According to PBEsol, intermetallic Hf2Nb2PdIn (No. 6) (remark: doubtful: the cell and its end members may not have kept one structure) has an energy of mixing from Nb4PdIn and Hf4PdIn in the Cmmm structure of 50.31 meV/atom.